r2SCAN+rVV10 run on wz-AlN:Ca,Si with 4.17% Ca and 4.17% Si as percentages of all cation sites, cell relaxed to zero stress, single Al44Ca2Si2N48 SQS, lowest-energy polarization inversion path found with no imposed uniformity, 48 f.u. finished: volume per cation at the transition state = 21.46 Å^3, axial ratio c/a at the transition state = 1.615, calculated band gap (at the transition state) = 3.89 eV